| Compound | System | Theory | Remark | Result |
|---|---|---|---|---|
| thermal ALD cycle MoOF₄ / purge / HCOOH / purge for Mo on Mo(110) | doses: 10 Pa for 2 s then 100 Pa for 10 s, with 5 s purges | a mean-field microkinetic model on optB88-vdW//rev-vdW-DF2 (worse than guessing on published processes) | this model missed its lab check; saturation is unsure, as dense layers rebuild the surface; no growth of Mo, with solid MoO2 favoured; that may be false, as this functional puts deposition too far uphill | net per-cycle Mo growth at 300 °C 0.00 atoms/nm²; net per-cycle Mo growth at 400 °C 0.00 atoms/nm² |
| thermal ALD, film: MoSi₂, starting surface: tetragonal MoSi₂(112), Si-terminated, pulse sequence: MoF₅, Si₃H₈ | doses: 10 Pa for 2 s then 100 Pa for 10 s, with 5 s purges | a mean-field microkinetic model on rev-vdW-DF2 (worse than guessing on published processes) | this model missed its lab check; growth from the precursor alone may be false; saturation is unsure, as dense layers rebuild the surface; by-products leave only because the model's crowding weakens their binding; unlimited, CVD-like growth from an endless supply of gas, off the film's composition | net per-cycle Mo growth at 200 °C 2000 atoms/nm²; net per-cycle Si growth at 200 °C 0.21 atoms/nm² |